Calculations on monoclinic LiAgTa2Te6(010) (space group C2/m) (3.7 Å thick) with PET-OMAD-S (machine-learned potential) yield a surface energy of 0.5 J m-2.
With PBEsol, we obtain for tetragonal LuNi2B2C(100) (space group I4/mmm) (5.1 Å thick) (remark: doubtful: it includes the strain energy of another functional's geometry) a surface energy of 2.8 J m-2.
Calculations on the (010) surface of W2Mo (space group Fmmm) (4.5 Å film) with LDA (remark: doubtful: it includes the strain energy of another functional's geometry) yield a surface energy of 3.5 J m-2.
Calculations on monoclinic Y2ScInN4(010) (space group C2/m) (5.0 Å thick) with r2SCAN+D3(BJ)-ATM yield a surface energy of 2.7 J m-2.